formula  space group  method  remark  energy of mixing from BN and BP in the P63mc structure [meV/atom]
B6P5N  P31m  GGA-PBEsol  doubtful: it includes the strain energy of another functional's geometry  165.6
B2PN  Cm  GGA-PBE  doubtful: it includes the strain energy of another functional's geometry  513.0